{"compound": "clean (100)-oriented TiN surface", "system": "reaction MoO2Cl2 → MoO2Cl* + Cl* at a full inhibitor layer of 2,2,6,6-tetramethyl-3,5-heptanedione (enol) (bound by Hthd → C11H19O2* + ½ H2; 1.7 per nm²), 10 Pa gas pressure, 1.78 nm² cell", "method": "transition-state theory on r2SCAN+rVV10", "remark": "not checked against measurements; from a constrained structure, not a true saddle; its electronic state is in doubt; the adsorbed precursor is ionized, so this holds only at about one per cell; the rate leaves out the wait in a deeper state, so may be far too fast; the top may be a constrained point on the way into the layer; with estimated vibrations", "log10(net TOF / s⁻¹) at 250 °C, without competing reactions": 4.2, "log10(net TOF / s⁻¹) at 400 °C, without competing reactions": 4.2, "log10(net TOF / s⁻¹) at 550 °C, without competing reactions": 4.1}
{"compound": "amorphous HfO2 with 6.7 OH per nm²", "system": "reaction [C5H7O2]* + Hf(MeCp)2Me2 → Me* + [C5H7O2]Hf(MeCp)2Me* (Hf(MeCp)2Me2 = dimethylbis(methylcyclopentadienyl)hafnium) at a full inhibitor layer of acetylacetone (enol) (bound by Hacac + OH* → C5H7O2* + H2O; 3.3 per nm²), less one molecule per cell,, 1.19 nm² cell, gas at 10 Pa", "method": "transition-state theory on optB88-vdW//r2SCAN+rVV10", "remark": "not checked against measurements; an unconfirmed saddle; one patch of a glass that a learned potential made; the product can fall back, so it assumes a further step that takes 1 s; with estimated vibrations", "log10(net TOF / s⁻¹) at 150 °C, without competing reactions": -19.0, "log10(net TOF / s⁻¹) at 250 °C, without competing reactions": -18.5, "log10(net TOF / s⁻¹) at 350 °C, without competing reactions": -18.1}
{"compound": "clean (0001) surface of ruthenium", "system": "reaction Ru(C6H6)(chd) → Ru(chd)* + C6H6* (Ru(C6H6)(chd) = (benzene)(1,3-cyclohexadiene)ruthenium) at a full inhibitor layer of bis(dimethylamino)dimethylsilane (bound by SiMe2(NMe2)2 → SiC6H17N2* + ½ H2; 1.9 per nm²), 10 Pa gas pressure, 1.57 nm² cell", "method": "transition-state theory on optB88-vdW//r2SCAN+rVV10", "remark": "not checked against measurements; from a constrained structure, not a true saddle; the inhibitors move aside, over an unknown barrier; the top may be a constrained point on the way into the layer; with estimated vibrations", "log10(net TOF / s⁻¹) at 150 °C, without competing reactions": -7.5, "log10(net TOF / s⁻¹) at 250 °C, without competing reactions": -6.6}
{"compound": "clean (110) surface of tungsten", "system": "reaction Hf(NMe2)4 → C8H23HfN4* + H* (by C-H scission; Hf(NMe2)4 = tetrakis(dimethylamido)hafnium) at a full inhibitor layer of benzenethiol (bound by PhSH → C6H5S* + ½ H2; 2.0 per nm²), less one molecule per cell,, 10 Pa gas pressure, 1.48 nm² cell", "method": "transition-state theory on rev-vdW-DF2//r2SCAN+rVV10", "remark": "not checked against measurements; assumes that the H is carried off; with estimated vibrations", "log10(net TOF / s⁻¹) at 150 °C, without competing reactions": 4.1, "log10(net TOF / s⁻¹) at 250 °C, without competing reactions": 4.1, "log10(net TOF / s⁻¹) at 350 °C, without competing reactions": 4.0}
{"compound": "SiO₂(101) (α-cristobalite, OCH₃ coverage 4.9 nm⁻²)", "system": "reaction MoOCl4 → MoOCl4* (with its Mo=O added across a bond of the surface's Si, which opens), 10 Pa gas pressure, 1.63 nm² cell", "method": "transition-state theory on optB88-vdW//r2SCAN+rVV10", "remark": "r2SCAN+rVV10 missed its lab check on sticking probabilities; the product can fall back, so it assumes a further step that takes 1 s; with estimated vibrations", "log10(net TOF / s⁻¹) at 150 °C, without competing reactions": -27.9, "log10(net TOF / s⁻¹) at 250 °C, without competing reactions": -23.1, "log10(net TOF / s⁻¹) at 350 °C, without competing reactions": -21.4, "log10(net TOF / s⁻¹) at 450 °C, without competing reactions": -20.5}
{"compound": "hydroxylated rutile SnO2(110), with 4.7 terminal OH and 4.7 bridging OH per nm²", "system": "reaction O-H* + HfCp(NMe2)3 → O-Hf(NMe2)3* + CpH (with further changes of bonds; HfCp(NMe2)3 = (cyclopentadienyl)tris(dimethylamido)hafnium), 1.29 nm² cell, gas at 10 Pa", "method": "transition-state theory on r2SCAN+rVV10", "remark": "this method missed its lab check on sticking probabilities; a higher saddle may lie on the way; a lower path may exist; an electron probably moves on adsorption; other bonds change too; sensitive to the slab's thickness; with estimated vibrations", "log10(net TOF / s⁻¹) at 150 °C, without competing reactions": -6.6, "log10(net TOF / s⁻¹) at 250 °C, without competing reactions": -6.2, "log10(net TOF / s⁻¹) at 350 °C, without competing reactions": -5.9, "log10(net TOF / s⁻¹) at 450 °C, without competing reactions": -5.6}
{"compound": "amorphous Al₂O₃ surface bearing 7.2 OH groups per nm²", "system": "reaction O-H* + MoO2Cl2 → O-MoO2Cl* + HCl at a full inhibitor layer of (dimethylamino)dimethyl(octyl)silane (bound by SiMe2(nOct)(NMe2) + H* → SiC10H23* + C2H7N; 2.7 per nm²), 10 Pa gas pressure, 1.11 nm² cell", "method": "transition-state theory on r2SCAN+rVV10", "remark": "not checked against measurements; an unconfirmed saddle; one patch of a glass that a learned potential made; the slab has a lower form; with estimated vibrations", "log10(net TOF / s⁻¹) at 250 °C, without competing reactions": -8.2, "log10(net TOF / s⁻¹) at 400 °C, without competing reactions": -6.8, "log10(net TOF / s⁻¹) at 550 °C, without competing reactions": -5.8}
{"compound": "bare Cu(111)", "system": "reaction Ru(EtCp)(NC4H4) → Ru(EtCp)* + NC4H4* (Ru(EtCp)(NC4H4) = (ethylcyclopentadienyl)(pyrrolyl)ruthenium) at a full inhibitor layer of aniline (bound by aniline → C6H6N* + ½ H2; 5.4 per nm²), less one molecule per cell,, 1.48 nm² cell, gas at 10 Pa", "method": "transition-state theory on optB88-vdW//r2SCAN+rVV10", "remark": "not checked against measurements; a higher saddle may lie on the way; a surface atom is drawn up, over an unknown barrier; from a constrained structure, not a true saddle; the product can fall back, so it assumes a further step that takes 1 s; with estimated vibrations", "log10(net TOF / s⁻¹) at 150 °C, without competing reactions": -24.9, "log10(net TOF / s⁻¹) at 250 °C, without competing reactions": -22.3, "log10(net TOF / s⁻¹) at 350 °C, without competing reactions": -20.8}
{"compound": "amorphous MoO3 with 4.1 OH per nm² (a model of molybdenum's native oxide)", "system": "reaction O-H* + Ru(tmm)(CO)3 → O-Ru(CO)3(tmm·H)* (Ru(tmm)(CO)3 = tricarbonyl(trimethylenemethane)ruthenium) at a full inhibitor layer of aniline (bound by aniline + OH* → C6H6N* + H2O; 2.7 per nm²), 1.46 nm² cell, gas at 10 Pa", "method": "transition-state theory on optB88-vdW//r2SCAN+rVV10", "remark": "not checked against measurements; a structure isn't fully relaxed; a surface atom is drawn up, over an unknown barrier; from a constrained structure, not a true saddle; one patch of a glass that a learned potential made; the product can fall back, so it assumes a further step that takes 1 s; with estimated vibrations", "log10(net TOF / s⁻¹) at 150 °C, without competing reactions": -12.6, "log10(net TOF / s⁻¹) at 250 °C, without competing reactions": -12.8, "log10(net TOF / s⁻¹) at 350 °C, without competing reactions": -12.9}